Calculated properties

## alpha-quartz SiO2 [P3221], C on O's site next to C on O's site
HSE06 results
metastable E(1+/0) - E<sub>VBM</sub>: 2.00 eV
metastable E<sub>CBM</sub> - E(1+/0): 5.79 eV

## 4H-silicon carbide, C self-interstitial next to F in an interstitial position
r2SCAN results
remark: the host may rearrange around C_i–F_i(+1)
metastable E(2+/1+) - E<sub>VBM</sub>: -0.18 eV